Computed values

When tetragonal Zr3NbO8 (space group P-4m2) (under 4.5 GPa) is calculated with GGA-PBEsol, the cell volume per atom is 10.7 Å³/atom.
We ran rev-vdW-DF2 on hexagonal AlB3N3P (space group P-6m2) and found that its m_e* is 0.32 m_0.